| Crystal | Symmetry | Case | Functional | Remark | Valence band maximum below the vacuum level [eV] |
|---|---|---|---|---|---|
| CaAuBiSe3 | P21/m | (010) surface, 8.1 Å film | SCAN+rVV10 | - | 5.2 |
| AlB2PAs2 | Imm2 | (100) surface, 5.3 Å film | HLE17 | - | 6.4 |
| LaCrS3 | Pnma | (010) surface, 5.7 Å film | DFT-r2SCAN | - | 5.2 |
| Ca2MnI6 | - | Cu_Mn defect in a sheet, sublattice concentration 1/4 | DFT-HSE06 | doubtful: the cell's symmetry or starting geometry may have kept it from a lower structure | 6.9 |